DFT results

SG4 predicts that Ba<sub>2</sub>TaNbO<sub>7</sub> [#8] has a direction-averaged optical dielectric constant of 3.203 and a direction-averaged n(0) of 1.790.
MACE-MPA-0 (machine-learned potential) predicts that CuCd2GaO4 [I-42m] (remark: without LO-TO splitting) has a top zone-centre optical mode of 568 cm^-1.
r2SCAN meta-GGA predicts that TiIrRhPt [Pmmm] (+3% uniaxial strain along [100]) has a d<sub>max</sub> from Pt to its first coordination shell of 2.755 Å and an average transverse strain of -0.895 %.
PET-MAD-S 1.6 (machine-learned potential) predicts that Hg<sub>3</sub>Zn<sub>2</sub>S<sub>4</sub>Te [#160] has a Voigt–Reuss–Hill shear modulus of 17.52 GPa, an isotropic Young's modulus in the Voigt–Reuss–Hill (VRH) scheme of 47.60 GPa, an elastic modulus C<sub>11</sub> of 81.62 GPa, an elastic modulus C<sub>12</sub> of 41.83 GPa, an elastic modulus C<sub>13</sub> of 39.61 GPa and an elastic modulus C<sub>33</sub> of 99.78 GPa.